DFT results

With r2SCAN with independent particles and HSE06's gap, at 589 nm, we obtain for Ca2Sn3O8 (C2/m) a Δn at 589 nm (for hν < direct Eg) of 0.045 and an index of refraction at λ = 589 nm (if hν is below the direct bandgap) of 1.84. Calculations on ordered Ba₀.₅Sr₀.₅O₂ (C2/m) with DFT-r2SCAN yield a volume per atom of 16 Å^3/atom. With HSE06 with spin-orbit coupling where it matters, at 300 K, we obtain for HgGa2Se2 (R-3m) a hole density-of-states effective mass (HSE06) of 1.00 m_0. Calculations on Y₂ZrO₅ (Pnma) with DFT-HSE06 yield a lattice thermal conductivity along the most conductive direction at room temperature from the Boltzmann transport equation with HSE06 of 7.30 W/mK. With rev-vdW-DF2, we obtain for ordered W₀.₇₅Mo₀.₂₅S₂ (P-6m2) a magnetic moment per atom of 0.0 μB/atom. With phonons at Γ and the response to a field (r2SCAN), we obtain for AgCuIn₁₀S₁₆ (P-4m2) a static relative permittivity supplied to AMSET of 13.3 and an effective polar-optical-phonon (POP) energy of 36 meV. Calculations on V₄O₅F₇ (P1) with Boltzmann equation in r2SCAN+U yield an off-diagonal share of the phonon thermal conductivity at room temperature in an r2SCAN+U BTE calculation of 9.92 % and an average phonon linewidth-to-frequency ratio at room temperature from the Boltzmann transport equation with r2SCAN+U of 1.98 %. With DFT-PBEsol, we obtain for Sr₃Se₂S (Cc) (temperature: 300, grain: 20) a lattice thermal conductivity along the most conductive direction at room temperature from the Boltzmann transport equation with PBEsol of 2.49 W/mK, a directionally averaged isotopically pure lattice thermal conductivity κ_lat at room temperature from the Boltzmann transport equation with the PBEsol functional of 2.37 W/mK, a four-phonon scattering fraction for heat-carrying phonons at room temperature (BTE, PBEsol) of 10.0 %, a thermal-conductivity-weighted median phonon mean free path Λ50 at room temperature (Boltzmann transport, PBEsol) of 11.1 nm, a lattice thermal conductivity along the a axis at room temperature from the Boltzmann transport equation with the PBEsol functional of 2.39 W/mK and a lattice thermal conductivity along the b axis at room temperature from the Boltzmann transport equation with PBEsol of 2.19 W/mK. With DFT-HSE06, we obtain for Mg3ZnS4 (I-42m) a calculated bandgap of 4.2 eV. With DFT-HSE06, we obtain for Sr₂Zn₂As₃ (C2/m) a magnetic moment per atom of 0.0 μB/atom. Calculations on the (210) surface of TiTe4 (P4/mcc) with r2SCAN+rVV10 yield a workfunction of 4.5 eV. Calculations on cupric chromite (CuCr₂O₄) (I4₁/amd) with Boltzmann equation in r2SCAN+U yield an off-diagonal share of the phonon thermal conductivity at room temperature in an r2SCAN+U BTE calculation of 7.25 % and an average phonon linewidth-to-frequency ratio at room temperature from the Boltzmann transport equation with r2SCAN+U of 2.47 %. Calculations on MgGeAs2 (I-42d) with DFT-HSE06 yield a HSE06 Fermi surface complexity factor for electrons of 0.9, a me* (HSE06, lightest direction) of 0.11 m_0, a HSE06 conduction-band effective mass in the heavy-mass direction of 0.12 m_0, a smallest HSE06-calculated vertical energy difference between the electron band and the next band near the CB edge of 0.22 eV, an assured electron complexity factor (HSE06) of 0.9 and an assured DOS mass md* for electrons from HSE06 of 0.11 m_0. With DFT-HSE06, we obtain for TmAgTe₂ (P-3m1) a volume per atom of 28 Å^3/atom. Calculations on CaCu3O4 (Pm-3n) with r2SCAN+U, Reuss's bound at 300 K yield a Reuss-averaged bulk modulus at room temperature from r2SCAN with a Hubbard U correction of 158.6 GPa. With HSE06+D3, we obtain for kyawthuite (bismuth antimonate) a calculated bandgap of 4.5 eV. With DD-r2SCANH with spin-orbit coupling, we obtain for RbCu₂TaSe₄ (Ama2) a calculated bandgap of 3.0 eV. With DFT-r2SCAN, we obtain for Cr₅S₈ (C2/m) a volume per atom of 17 Å^3/atom. With DFT-r2SCAN, we obtain for MgSi₁₆O₃₂ (P2/m) a density ρ of 1.98 g/cc, an energy relative to competing phases of 87 meV per atom and an atomization energy per atom of 6.32 eV per atom. With r2SCANh, we obtain for ordered CuIn₀.₅Ga₀.₅S₂ (I-42m) a volume per atom of 20 Å^3/atom. Calculations on BaSiTeO₆ (P312) with HSE06 with spin-orbit coupling yield a difference between the direct and fundamental band gaps (HSE06+SOC) of 0.21 eV and a HSE06 band gap reduction due to spin-orbit coupling of 0.01 eV. Calculations on the TiTaN(001) surface (P4/nmm) with DFT-r2SCAN yield a surface energy per unit area of 1.9 J m-2. With DFT-HSE06, we obtain for RbLuBeF₆ (P2₁/m) (remark: without LO-TO splitting) a highest-frequency Γ mode without LO–TO splitting of 849 cm⁻¹. Calculations on Lu2MoO6 (C2/c) with DFT-HSE06 yield a calculated bandgap of 3.5 eV.